Calculated properties

- AuPd4 in R-3m: DFT (PBEsol) near-Fermi-level density of states (DOS, window half-width ≈ 0.2 eV) 1.735 states/eV per atom, ΔE relative to I4/mmm 9.90 meV/atom
- rhombohedral Pb$_2$SSe in No. 166: DFT (PBEsol) V/N 27 Å³/atom
- Ti4InAs3 in P63/mmc, +3% biaxial strain in the (11-20) plane: DFT (PBEsol) V/N 18 Å³/atom
- hexagonal Ag$_2$Ga$_3$Sr in No. 191: DFT (r2SCAN) V/N 20 Å³/atom